Simulation summary

With r2SCAN, we obtain for AgCu2Mg (R-3) a magnetization M of 0.0 μ_B/atom.
Calculations on V2Ti3N5(10-11) (P6_3/mmc) with PBEsol yield a surface formation energy of 2.1 J m⁻².
With r2SCAN, we obtain for FeNiSb (F-43m) a K_0 of 127 GPa.
Calculations on ZnFeYGe2 (P3m1) with r2SCAN yield a computed band gap of 0.0 eV.
With r2SCAN, we obtain for Gd2CaO4 (Fd-3m) a volume of 16 Å3/atom.
With r2SCAN+rVV10, we obtain for Cu3SF (P1) a volume of 13 Å3/atom.
Calculations on V2Cr3Si (Cmcm) with r2SCAN yield a heat of formation of -0.2 eV per atom.
With r2SCAN, we obtain for BaCoN (Pnma) a computed E_g (direct) of 0.26 eV and a computed SOC-corrected band gap of 0.19 eV.